DFT results

| formula | symmetry | functional | result |
|---|---|---|---|
| Sr2H3Br | P-3m1 | SOGGA | elastic constant C13 18.54 GPa; elastic constant C33 67.29 GPa; elastic constant C44 26.78 GPa; Poisson's ratio (Hill average) 0.234; longitudinal speed of sound in a polycrystal 4.210 km/s; transverse speed of sound in a polycrystal 2.482 km/s |
| LuCuOS | R-3m | DFT-PBEsol | elastic constant C13 82.70 GPa; elastic constant C33 215.4 GPa; elastic constant C44 62.14 GPa; Poisson's ratio (Hill average) 0.304; longitudinal speed of sound in a polycrystal 5.029 km/s; transverse speed of sound in a polycrystal 2.668 km/s |
| CaPtAu2 | P4/mmm | DFT-PBEsol | elastic constant C13 107.8 GPa; elastic constant C33 180.2 GPa; elastic constant C44 67.95 GPa; Drude plasma energy (mean over directions) 4.312 eV; Drude plasma energy (in the basal plane) 4.534 eV; Drude plasma energy (along c) 3.828 eV |
| CrMoSi4C6 | P3m1 | DFT-PBEsol | elastic constant C13 101.5 GPa; elastic constant C33 448.6 GPa; elastic constant C44 86.06 GPa; largest spin moment on one atom 1.674 μB; Poisson's ratio (Hill average) 0.266; longitudinal speed of sound in a polycrystal 9.394 km/s |
| BaCuZnIn | R3m | DFT-PBEsol | elastic constant C13 21.02 GPa; elastic constant C33 58.15 GPa; elastic constant C44 12.41 GPa; Poisson's ratio (Hill average) 0.320; longitudinal speed of sound in a polycrystal 3.329 km/s; transverse speed of sound in a polycrystal 1.712 km/s |
| TaRh2Al | P4/mmm | DFT-PBEsol | elastic constant C13 172.6 GPa; elastic constant C33 363.7 GPa; elastic constant C44 137.0 GPa; Poisson's ratio (Hill average) 0.287; longitudinal speed of sound in a polycrystal 5.718 km/s; transverse speed of sound in a polycrystal 3.125 km/s |
| Sc2MnOs2Sn | P-3m1 | DFT-PBEsol | elastic constant C13 98.76 GPa; elastic constant C33 272.2 GPa; elastic constant C44 71.97 GPa; largest spin moment on one atom 3.101 μB; Poisson's ratio (Hill average) 0.295; longitudinal speed of sound in a polycrystal 4.906 km/s |
| TaRhIr2 | P4/mmm | DFT-PBEsol | elastic constant C13 239.5 GPa; elastic constant C33 531.4 GPa; elastic constant C44 254.9 GPa; Drude plasma energy (mean over directions) 5.445 eV; Drude plasma energy (in the basal plane) 5.564 eV; Drude plasma energy (along c) 5.199 eV |